DFT results

Compound, Symmetry, Functional, Result
Sc2ZrS3, P6_3/mmc, r2SCAN meta-GGA, width of the energy range where the principal components of Re ε differ in sign 0.00 eV; mean imaginary part of the interband dielectric function from 800 to 2500 nm 45
Rb2KGdI6, C2, r²SCAN+rVV10, net magnetization 0.17 T
Hf3Zr2Pt3, P63/mcm, r2SCAN meta-GGA, plasma frequency 2.55 eV; √⟨v_F²⟩ 2.72 ×10⁵ m/s; λ × ρ0 24.2 ×10⁻¹⁶ Ω m²; minimum unscreened plasma frequency 1.61 eV; plasma frequency along the direction where it is highest 3.78 eV; best-axis ρλ 12.7 ×10⁻¹⁶ Ω m²
MoCoIr2, Cmcm, r2SCAN meta-GGA, N(EF) including spin-orbit coupling 0.54 per eV per atom
PbCu2(SeO3)3, P-1, r2SCAN meta-GGA, n-type DOS effective mass 13 mₑ; 300 K effective density of conduction-band states NC 1.2e+21 cm⁻³; energy difference from the first conduction band to the next with the same spin 0.17 eV; valence-band hole effective mass 41 mₑ; effective hole mass for density of states calculations 12 mₑ; effective DOS Nv (T = 300 K) 1e+21 cm⁻³
Y4Bi2TeSe, P2/m, r²SCAN+rVV10, interband ε2 at 3 eV 10; interband ε2 at 5 eV 8.9
Mg3WRh4, P4/mmm, r2SCAN meta-GGA, tungsten electric field gradient (Vzz) 8.32 ×10²¹ V/m²; EFG asymmetry (W) 0.00
TiVWCo9, R3m, r2SCAN meta-GGA, computed E_gap 0.00 eV
FeSO4·4H2O, P2_1/c, r²SCAN+U+rVV10, minimum hydrogen–oxygen bond distance d_min 0.97 Å; minimum sulfur–oxygen bond distance d_min 1.47 Å; minimum iron–oxygen bond distance d_min 2.10 Å
LaRhPdGe2, P4/nmm, r2SCAN meta-GGA, lanthanum electric field gradient (Vzz) 4.06 ×10²¹ V/m²; EFG asymmetry (La) 0.00; absolute value of the nuclear quadrupole coupling constant of lanthanum 20.2 MHz; max. NQR freq. (La) 4.33 MHz; rhodium electric field gradient (Vzz) -0.87 ×10²¹ V/m²; EFG asymmetry (Rh) 0.00
K2TcI2Br4, C2/m, r²SCAN+rVV10, computed E_gap 1.70 eV
LaCrO4F, C2/m, r²SCAN shifted to the HSE06 gap, direct absorption onset at α = 1 μm⁻¹ 4.16 eV; computed blueshift of the absorption onset from the bandgap 0.21 eV; direct absorption onset at α = 10 μm⁻¹ 4.32 eV; optical absorption coefficient for vertical transitions at a wavelength of 589 nm 0.00 per μm; photovoltaic efficiency limit of a 0.5 μm film from direct optical transitions 0.0 %
Ca2ScPd3, P4/mmm, r2SCAN meta-GGA, bulk modulus 72 GPa
Mn2Fe5Al, I4/mmm, r2SCAN meta-GGA, plasma frequency 2.94 eV; √⟨v_F²⟩ 3.24 ×10⁵ m/s; λ × ρ0 21.3 ×10⁻¹⁶ Ω m²; minimum unscreened plasma frequency 2.18 eV; plasma frequency along the direction where it is highest 3.26 eV; best-axis ρλ 17.5 ×10⁻¹⁶ Ω m²
Na3Ce2VSe6, C2/m, HSE06 hybrid DFT, computed E_gap 1.76 eV
La2NiB10, Pbam, r2SCAN meta-GGA, absorption cross section per unit volume of a small sphere in water from 400 to 700 nm 17 μm²/μm³; absorption cross section per unit volume of a small sphere in water from 700 to 1350 nm 8.0 μm²/μm³
NaZn(CO3)(OH), Pc, r2SCAN meta-GGA, bulk modulus 58 GPa
Sr3CoTaO7, Aea2, r²SCAN+U, effective mass of electrons 0.58 mₑ
BaCaLa2Rh, P4/mmm, r2SCAN meta-GGA, real relative permittivity (n² − k²) at 633 nm -1.5; imaginary part of the dielectric constant at a wavelength of 633 nm 15
C12H20O4, P2_1, r²SCAN + SOC, band gap Eg including spin-orbit coupling (r2SCAN) 5.50 eV
rubidium iron tetrafluoride, Pmmn, r²SCAN+U, heat of formation -2.83 eV per atom
Ba8RhN2, C2/m, r²SCAN+rVV10, plasma frequency 0.97 eV; √⟨v_F²⟩ 2.04 ×10⁵ m/s; λ × ρ0 115 ×10⁻¹⁶ Ω m²; minimum unscreened plasma frequency 0.85 eV; plasma frequency along the direction where it is highest 1.15 eV; best-axis ρλ 88.1 ×10⁻¹⁶ Ω m²
Sr2InGa3, Cm, r2SCAN meta-GGA, "5s-projected electron count per In site in the occupied bands 1.2; indium 5s band centre (filled states only, Fermi level at zero) -6.04 eV; 5p-projected electron count per In site in the occupied bands 2.4; indium 5p band centre (filled states only, Fermi level at zero) -2.69 eV; 4s-projected electron count per Ga site in the occupied bands 1.2; gallium 4s band centre (filled states only, Fermi level at zero) -6.55 eV"
YAsSe, I4/mmm, r2SCAN meta-GGA, interband ε2 at 3 eV 5.7; interband ε2 at 5 eV 11